Calculated properties

* Sr2ScBiSn2O9 [Cmmm, no. 65]: r²SCAN me* 0.57 m0
* Na2SnBrI3 [I4mm, no. 107], at 1.5 GPa: r²SCAN me* 0.13 m0
* MgZn5Se2Te4 [P3m1, no. 156], (0001)-plane biaxial strain: +2.4%: PBEsol me* 0.11 m0
* ordered Sn0.75Ge0.25O2 [Pmmm, no. 47]: r²SCAN me* 0.21 m0
* La2SnN2Se2 [I4/mmm, no. 139]: r²SCAN me* 0.16 m0
* Cd2Pb3O8 [C2/m]: r²SCAN me* 0.18 m0
* C2H6Cl5TaTe [Cmc2_1, no. 36], at 2 GPa: LDA (remark: doubtful) me* 2.52 m0
* chalcopyrite LiInS2: PBEsol me* 0.29 m0
* CsAlAsH [P3m1, no. 156]: PBEsol me* 0.18 m0
* Cs2AgBiCl6 double perovskite, (001)-plane biaxial strain: -0.75%: r²SCAN me* 0.38 m0
* ordered AlP0.125As0.625Sb0.25 [R3m, no. 160], (11-20)-plane biaxial strain: +0.5%: PBEsol (remark: doubtful) me* 0.34 m0
* ZnS [P3m1, no. 156]: r²SCAN me* 0.20 m0 [lab value: ZnS (phase not stated): electron mass 0.28 m_e (at Γ)]
* SiC2O4 [C2/c, no. 15]: LDA (remark: doubtful) me* 3.04 m0
* Sc3Ga2Al3P8 [Cmm2, no. 35], +1.6% biaxial strain parallel to (001), zero out-of-plane strain: r²SCAN me* 0.36 m0
* CoMn2TiO6 [R3]: r²SCAN (remark: doubtful) me* 2.59 m0
* Mg6MnO8 [Fm-3m, no. 225]: r²SCAN me* 1.00 m0